Computed values

Cs2WOBr2Cl3 (space group Fmm2) was studied in AM05 (remark: doubtful: it includes the strain energy of another functional's geometry), where its E_mix (ref. Cs2WOBr5 and Cs2WOCl5, both I4mm) equals 2.004 meV per atom.